Compound  Symmetry  Case  Theory  Remark  Relaxed work of separation (both faces together, in the 1×1 cell) [J/m²]  Rigid work of separation (both faces together, unrelaxed) [J/m²]  Peak traction (in rigid separation, estimated at r2SCAN's peak opening) [GPa]
Cd1 Se1  F-43m, cubic  brittle cleavage parallel to the (110) crystallographic plane, cut between atomic planes 2.17 Å apart, with Cd and Se outermost on both sides  PBEsol on rescaled r2SCAN geometries  not checked against measurements  0.685  1.222  8.60